Computed values

| Crystal | Symmetry | System | Theory | Remark | Magnetic moment magnitude averaged over atoms [μB] | Maximum magnitude of the on-site magnetic moment [μB] |
|---|---|---|---|---|---|---|
| cobalt (Co) | P6_3/mmc | randomly distributed substitutional P on Co sites, 3.1 defects per 100 lattice sites, initialized ferromagnetically | r2SCAN on PBEsol geometries | this functional tends to overestimate metals' moments | 1.69 | 1.80 |